CuAl2/ZnO(0001) interface by r2SCAN → interfacial energy γ -3.52 J m⁻²
trigonal BaMg2As2(10-11) with a hexagonal WS2(0001) overlayer by r2SCAN+rVV10 → interface separation energy 0.41 J m⁻², shortest distance across the interface 2.77 Å, interface dipole barrier 0.42 eV